Simulation summary

[r2SCAN-D4/SMD//B3LYP-D4] aqueous-phase hydrolysis of the Ga-P linkage by H3O⁺ in the Ga(OH)2(H2O)-PH2 cluster representing GaP, hydrolytic pathway, 1 M etchant, 4 added explicit waters (remark: this method missed its lab check; the change with temperature is unreliable; the metal has fewer neighbors than in many solids, so may react far more easily than its film; the metal may hold too few waters; ωB97M-V's barriers on metals are below measured ones): log10(k_Eyring/s⁻¹) per bond at 80 °C with 1 mol/L etchant = 4.8, log10(k_Eyring/s⁻¹) per bond at 160 °C with 1 mol/L etchant = 6.2
[r²SCAN] 3C-SiC (F-43m) with Ga on 0.926% of the C sites (4.5×10²⁰ cm⁻³), periodic array of neutral dopants, at the undoped r2SCAN lattice (remark: not checked against measurements): mean linear strain ε_lin if the fixed-cell constraint were released = 0.249 %, ratio of linear lattice strain to dopant concentration, ε/N = 5.56 Å³, calculated energy gap change attributable purely to doping-induced lattice strain = 0.005 eV
[r2SCAN (VASP)] Ru in Fm-3m, Rh_Ru at the (111) intrinsic stacking fault: rhodium Bader net charge at the nearest site to the fault plane = -0.2 e, d_min(Rh–Ru) at the site closest to the fault plane = 2.634 Å, distance of the Rh atom from its nominal position when occupying the site nearest the fault plane = 0.01 Å, net atomic charge of Rh from Bader analysis, far from the fault = -0.2 e, shortest nearest-neighbour distance d(Rh–Ru) at a site remote from the fault = 2.690 Å, off-center displacement of Rh far from the fault = 0.00 Å
[PBEsol + non-self-consistent spin-orbit coupling on rescaled r2SCAN geometries] Mo3Si in Pm-3n, substrate-free layer, 0.46 nm thick, parallel to the (111) plane, 7 atomic planes, both outermost planes Si, [1-21] transport at 300 K (remark: not checked against measurements): G_ball/W = 1.79 G₀/nm, G_ballistic/A = 0.304 ×10¹⁵ S/m², ballistic conductance per area normalized to the bulk value = 0.392, (σ/τ)/(σ/τ)_bulk at equal constant τ = 0.0929
[PBEsol on rescaled r2SCAN geometries] Cu in Fm-3m, substitutional Cl-Cl pair on Cu sites, supercell size: 108 sites (remark: not checked against measurements; the two sharing one site, which wasn't tried, may be lower; the interaction reaches far, so further shells and periodic images may matter; only an order of magnitude, with no vibrational entropy): common logarithm of the equilibrium pair formation constant at 100 °C (pairs over the product of unbound solutes, each normalised per host atom, at infinite dilution) = 8.3, common logarithm of the equilibrium pair formation constant at 400 °C (pairs over the product of unbound solutes, each normalised per host atom, at infinite dilution) = 4.9
[r²SCAN] amorphous In-Ga oxide (In:Ga = 1:5), Ga atom (bonded to 4 O; to 5 O without the defect; 2.18 Å from the defect) at an O vacancy holding one H (charge +1; as H on metal; the missing O was bonded to 3 Ga; nearest metals Ga at 1.8 Å, Ga at 1.8 Å, Ga at 2.2 Å, Ga at 3.5 Å and Ga at 3.9 Å) (remark: not checked against measurements; a learned potential made the glass; without the cell's charged background, about 0.2 eV higher per unit of positive charge; with the core hole its sign may differ): initial-state ΔBE(Ga 1s) vs. the Ga mean in the defect-free film = 0.36 eV, initial-state chemical shift of the Ga 1s XPS binding energy from the same atom's defect-free value = 0.55 eV
[LAK + Boltzmann transport with a constant mean free path] CsRu2As2 in I4/mmm, structure optimized with r2SCAN (remark: the same calculation in r2SCAN missed its lab check; so anisotropic that a polycrystal's value can lie far from the mean): Hall carrier density at 295 K from the absolute value of the average Hall coefficient = 1.28 ×10²² cm⁻³, Hall mobility per nanometre of carrier mean free path (T = 295 K) = 2.17 cm2/V·s
[r²SCAN] corundum (Al2O3), pair made of hydrogen at an interstitial site and carbon at the oxygen position, charge 0, C1 symmetry, local vibrational mode: the highest of 2, mainly a stretch of C-H: anharmonic fundamental frequency in the independent-mode approximation = 3038 cm⁻¹, anharmonic v = 0 → 2 transition wavenumber = 5963 cm⁻¹, ν_anh(0→1) with D replacing H = 2248 cm⁻¹, frequency ratio r = ω_H/ω_D including anharmonicity = 1.352, relative anharmonic shift from the harmonic wavenumber = -3.6 %
[rev-vdW-DF2//r2SCAN+rVV10] SiMe3(OMe) adsorbed on amorphous Si3N4 with 4.3 NH2 and 4.3 NH per nm², undissociated, 0.86 molecules/nm² (remark: not checked against measurements; one small patch, and a learned potential made the glass; the surface is metastable, as it has a lower form): adsorption energy (negative if bound) = -0.61 eV
[harmonic transition-state theory on RPBE//rev-vdW-DF2] surface reaction HCO* → CH* + O* on the Si-terminated MnP-type RhSi(011) surface (axes b < a < c): log10(k_f/s⁻¹) at 200 °C = 0.3, log10(k_f/s⁻¹) at 300 °C = 2.6, log10(k_f/s⁻¹) at 400 °C = 4.2, base-10 logarithm of the per-site reverse rate constant in s⁻¹ at 300 °C and unit coverages = 7.9
[r²SCAN] zinc-blende BAs, cobalt at the boron position, ground-state configuration in each charge state (remark: not checked against measurements): principal value of the isotropic elastic dipole tensor, P, for q = -1 and E_F = E_VBM (positive = expansive) = 10.0 eV
[HSE06 (relaxed in HSE06)] defect of charge +2 consisting of holes self-trapped as a peroxide in an amorphous oxide of indium, gallium and zinc in the atomic ratio 5:1:6, on atoms within a few Å of an O site at the top of the valence band, originally bonded to Zn at 1.96 Å, Zn at 1.98 Å, Zn at 2.00 Å, In at 2.15 Å, Fermi level at the conduction band minimum, against the perfect film (remark: a learned potential made the glass; not checked against measurements, and a related check on crystals missed; one site in one model): E^f (q = +2) = 2.88 eV